Computed values

At the binary-encounter-Bethe (BEB) theory on Hartree-Fock orbitals with an ωB97M-V threshold level, gaseous Ta(O)Me (name: methyloxotantalum) (remark: not checked against measurements; Hartree-Fock's electronic state may differ from DFT's; spin-contaminated) shows a total ionization cross section at an incident electron energy of 8 eV of 0.162 Å², a total ionization cross section at an incident electron energy of 10 eV of 0.794 Å², a total ionization cross section at an incident electron energy of 12 eV of 1.35 Å², a total ionization cross section at an incident electron energy of 15 eV of 2.46 Å², a total ionization cross section at an incident electron energy of 20 eV of 4.63 Å² and a total ionization cross section at an incident electron energy of 30 eV of 7.32 Å².
According to LAK on r2SCAN geometries, an In atom (with a share of the trapped electrons; neighbours O at 2.05, 2.07 and 2.29 Å; nearest metal In at 2.87 Å; 1.62 Å from the defect) at an O vacancy (charge 0; the missing O was bonded to 4 In; nearest metals In at 1.6 Å, In at 1.8 Å, In at 2.2 Å, In at 2.5 Å and In at 3.6 Å) in amorphous In2O3 (remark: such values missed their lab check, which had only other elements; a learned potential made the glass) has a ¹¹⁵In quadrupolar coupling constant C_Q of -398 MHz and a η$_{Q}$ of 0.80.
According to ωB97M-V/SMD//B3LYP-D4, the fifth transition state in the aqueous cleavage of the Si-N bond of Si(NH2)3-NHSiH3 (a cluster model of silicon nitride) by H2SO4 (3 further explicit waters, etchant at 1 mol/L, its parts already together, associative path; at this point: H transfer) has a Wiberg bond index of the Si–N bond to the leaving group of 0.55, a charge of the central Si in Knizia's intrinsic atomic orbital scheme of 1.71 e and a partial charge on the leaving nitrogen from intrinsic atomic orbital analysis of -1.01 e.
According to PBEsol + a Boltzmann size-effect model, B19 MoRh (monocrystalline with (001) top facet, current flow along [010], zero surface specularity) (remark: not checked against measurements; its bulk resistivity comes from a calculation that missed its lab check; the lattice has imaginary phonons at 295 K in one or more functionals) has a thin-film resistivity at 295 K and 5 nm thickness of 13.1 μΩ·cm, a thin-film resistivity at 295 K and 10 nm thickness of 11.5 μΩ·cm and a thin-film resistivity at 295 K and 20 nm thickness of 10.6 μΩ·cm.
At the G0W0@r2SCAN + r2SCAN relaxation energies level, the W$_{\mathrm{i}}$ defect in 4H-SiC (P6$_{3}$mc) (remark: a lower state may be missing; spin-orbit coupling matters here, and is left out; less sure for a partly filled d or f shell; an unsure finite-size correction; the host's gap may be too narrow; not converged with the cell's size; not checked against measurements) shows a triple donor level (2+/3+) above E$_{v}$ of 0.72 eV.
At the HSE06 level, the F_O defect in amorphous InGaZnO$_{4}$ (oxygen site, original nearest neighbors: Ga 1.82 Å, In 2.10 Å, In 2.11 Å) (remark: a learned potential made the glass; not checked against measurements; one site in one model) shows a reaction energy for filling the oxygen vacancy with ½F$_{2}$ (charge state 0 → +1, Fermi level at the CBM, negative if favorable) of -4.69 eV and a reaction energy for filling the oxygen vacancy with ½F$_{2}$ (charge state +2 → +1, Fermi level at the CBM, negative if favorable) of -4.96 eV.
At the r2SCAN+rVV10 level, (Na, Y)-codoped w-ZnO with Na on 4.17% and Y on 4.17% of cation sites (fully relaxed Zn$_{44}$Na$_{2}$Y$_{2}$O$_{48}$ supercell, one special quasi-random structure) (remark: not checked against measurements) shows a piezoelectric coupling coefficient k$_{t}$^2 of 12.7 %.
According to LDA, vacancy-compensated antipolar Pbca-ZrO$_{2}$ (3.12 cation% Gd, 3.12 cation% Sc, 1.56% of O sites vacant) (fully relaxed Zr$_{30}$GdScO$_{63}$ supercell, one special quasi-random structure) (remark: not checked against measurements) has an energy relative to the polar orthorhombic Pca2_1 phase of -8.5 meV per formula unit.
According to optB88-vdW//rev-vdW-DF2, SiH$_{2}$Cl$_{2}$_ad on the CoSi(100) facet terminated by both Co and Si and already bearing Cl adatoms at an areal density of 8.5 nm⁻² (slab area 1.17 × 10⁻¹⁴ cm² per cell) (remark: a rough estimate, and no saddle) has a penetration barrier through the adlayer, relative to the gas-phase molecule of 0.95 eV.
According to r2SCAN, a vacant Si site near the boundary between Si$_{4}$O$_{5}$N$_{2}$ and a Si(001) substrate (Si side of interface 2, depth 8.9 Å, site with 4 Si neighbors, E$_{F}$ = E$_{VBM}$ of Si, Si reference) (remark: one site in one model; a nearby site is lower; a lower state of another sort isn't counted; a broken-symmetry spin state; not checked against measurements) has an E$_{form}$(q = 0) of 4.01 eV.
According to HSE06 on r2SCAN geometries, an O vacancy holding one H (charge 0; as H on metal; the missing O was bonded to 1 In and 3 Ga; nearest metals Ga at 1.7 Å, In at 2.2 Å, Ga at 2.3 Å, Ga at 2.4 Å and Ga at 3.0 Å) in amorphous In-Ga-Zn oxide (In:Ga:Zn = 1:3:2) (remark: not checked against measurements; a learned potential made the glass; this form is never the stable one in HSE06) has an RMS field spread σ$_{B}$ of the whole In, Ga and H EPR hyperfine pattern about its center of gravity of 184.6 mT, an overall ESR hyperfine broadening from In, Ga and H nuclei (standard deviation σ, single dominant nucleus excluded) of 62.7 mT and a spin PR (fraction of the ~170-atom supercell) of 0.043.
At the ωB97M-V//ωB97X-D3(BJ) level, gaseous SiF2Br2 (name: dibromodifluorosilane) shows a ΔE for cation relaxation from the neutral equilibrium structure of -0.49 eV.
At the rev-vdW-DF2 level, the reaction MoOBr3* → MoOBr2* + Br* on Si-terminated tetragonal MoSi2(112) (remark: this method missed its lab check) shows an activation energy (E$_{a}$) relative to the adsorbed reactant state of 0.26 eV.
According to r2SCAN, the Ge$_{\mathrm{N}}$ defect in beta-Si$_{3}$N$_{4}$ (P6$_{3}$/m) (charge state +1, at the N site with 3 Si neighbors at 1.73 Å) (remark: such values missed their lab check; the frozen core may make Si's shifts 10 to 20% too large) has an average change in silicon 2p binding energy from its perfect-crystal value for 3 atoms 2.2 Å from the defect center (initial-state approximation) of 0.01 eV, an average change in silicon 2p binding energy from its perfect-crystal value for 3 atoms 3.1 Å from the defect center (initial-state approximation) of 0.93 eV and an average change in silicon 2p binding energy from its perfect-crystal value for 3 atoms 3.7 Å from the defect center (initial-state approximation) of 0.64 eV.
At the CCSD(T)//ωB97X-D3(BJ) level, the gas-phase dissociative ionization e⁻ + GeHBr2 → GeHBr + Br⁺ + 2 e⁻ (remark: not checked against measurements) shows a thermochemical onset at 0 K of 13.62 eV.
At the r2SCAN+rVV10 level, W_2 cluster on TiN(111) with F at 100% of the next-layer N sites (unreacted with the surface) (remark: this method missed its lab check; rests on an intact structure that is metastable against reacting with the surface; an idealized termination; the flat form isn't level) shows an energy of the heaped or upright form less the flat-lying form of 0.02 eV.
At the HSE06 + transition-state theory with a kT/h prefactor level, V_O near the a-HfO$_{2}$/a-In$_{3}$GaZn$_{2}$O$_{8}$ interface (6.3 Å into the amorphous In3GaZn2O8 from interface 2, total charge +1, reaction: H in the O vacancy → the vacancy + H on a nearby anion) (remark: one path at one site in one model; may include a change elsewhere in the stack; the products have a lower arrangement; not checked against measurements) shows a log10 of the ZPE-corrected reverse rate constant in s⁻¹ at 125 °C of -1.4 and a log10 of the ZPE-corrected reverse rate constant in s⁻¹ at 400 °C of 4.7.
According to r2SCAN+rVV10, the reaction TiCl4 → TiCl3* + Cl* (dissociative adsorption) on 0.5 ML O/Mo(110) in the (2×1) phase with O in threefold hollows (slab model with a 1.12 nm² lateral cell) (remark: not checked against measurements) has a reaction energy from separated reactants to product of -2.53 eV and an E$_{rxn}$ at the most stable site found (product vs. separated reactants) of -3.11 eV.
According to ωB97M-V//ωB97X-D3(BJ), the gas-phase ion-pair formation e⁻ + HNsBu2 → CH3CH2CHNHCH(CH3)CH2CH3⁺ + CH3⁻ + e⁻ (parent molecule: di-sec-butylamine) (remark: not checked against measurements) has a thermochemical onset at 0 K of 8.29 eV.
At the r2SCAN+rVV10//rev-vdW-DF2 level, the reaction CH3CCH2* → CH2CCH2* + H* on Ni/Si-terminated NiSi(111) (remark: not checked against measurements) shows an energy change of the surface reaction, each species adsorbed on its own of 0.19 eV.
At the binary-encounter-Bethe (BEB) theory on Hartree-Fock orbitals with an ωB97M-V threshold level, gaseous HfCp2Br2 (name: dibromobis(cyclopentadienyl)hafnium) (remark: not checked against measurements; Hartree-Fock's electronic state may differ from DFT's) shows a k$_{iz}$ (Maxwellian, T$_{e}$ = 2 eV) of 1.2e-15 m³/s, a k$_{iz}$ (Maxwellian, T$_{e}$ = 3 eV) of 8.8e-15 m³/s, a k$_{iz}$ (Maxwellian, T$_{e}$ = 5 eV) of 5.1e-14 m³/s and a k$_{iz}$ (Maxwellian, T$_{e}$ = 10 eV) of 2.4e-13 m³/s.
According to DD-r2SCAN, the Sb$_{\mathrm{Ga}}$ defect in GaN (net spin moment: 1 μB for charge +1, 0 μB for charge 0) (remark: one vibration describes it poorly; from an extrapolated curve; such barriers missed their lab check, and real ones can be far lower) has a classical activation energy for hole capture at charge 0, from the CC diagram of 1.04 eV.
According to transition-state theory on CCSD(T)//ωB97M-V, the gas-phase reaction Hf(OMe)3(OEt) → HfH(OMe)3 + MeCHO (remark: not checked against measurements; the saddle lies below the separated products) has a decadic logarithm of k∞ in s⁻¹ at a temperature of 200 °C of -10.5, a decadic logarithm of k∞ in s⁻¹ at a temperature of 300 °C of -6.3 and a decadic logarithm of k∞ in s⁻¹ at a temperature of 400 °C of -3.3.
According to HSE06 (relaxed in HSE06), hydrogen interstitial defect in amorphous In-Ga-Zn oxide of metal composition In:Ga:Zn = 1:2:1 (structure 5, 171 atoms per cell) (remark: a learned potential made the glass; not checked against measurements; the RPA puts such levels lower in energy) has a position of the (+1/-1) defect level below the bottom of the conduction band (energetically most favourable site for each charge, hydride centres only at -1) of -0.32 eV and a defect level +1/-1 below E$_{C}$ (positive = below the CBM), with each charge state at its minimum-energy site of 0.00 eV.